PBEsol gives rhombohedral ordered Sc0.5Al0.5N in No. 160 a frequency of the lowest Γ-point optical mode (negative values denote imaginary frequencies) of 161.6 cm^-1, an average lattice thermal conductivity at room temperature of 77.81 W/m-K, a lattice thermal conductivity κ_⊥ (normal to c) at room temperature of 91.11 W/m-K, a c-axis lattice thermal conductivity at room temperature of 51.22 W/m-K and a direction-averaged lattice contribution to the thermal conductivity at room temperature with every element isotopically pure of 77.87 W/m-K.
r2SCAN gives orthorhombic ScGa2AlN4 in No. 25 (+3% uniaxial deformation along [100], cell otherwise fixed) a calculated energy band gap of 2.74 eV.
r2SCAN predicts that monoclinic VMoSi3Ge in No. 8 (+4.5% (100) biaxial strain, out-of-plane dimension fixed) (remark: without LO-TO splitting) has a maximum zone-center phonon frequency (no LO-TO splitting) of 377 cm^-1.
SCAN+rVV10 predicts that rhombohedral ZrNiSi4 in No. 166 (using the TiNiSi4 cell parameters) has a density of states N(E) averaged over approximately E_F ± 0.2 eV of 0.229 states/eV per atom.
PBEsol predicts that Cs2NaAuO in P4/mmm has a Hill shear modulus of 11.06 GPa, a Hill-averaged Young's modulus of 27.97 GPa, a C11 of 39.29 GPa, a C12 of 7.22 GPa and a C13 of 8.97 GPa.
HSE06 gives triclinic Li2TaNb5O16 in No. 1 (remark: doubtful: it includes the strain energy of another functional's geometry) a formation energy referenced to the C2/c phases of LiTa3O8 and LiNb3O8 of 2.097 meV per atom.
PBEsol predicts that tetragonal V2RhGa in No. 123 has a product of resistivity and electron mean free path along the c direction of 9.116 10⁻¹⁶ Ω m².
HSE06 gives rhombohedral Sc4Au3In in No. 166 (pressurized to 1.5 GPa) a volume per atom of 19.9 Å³ per atom.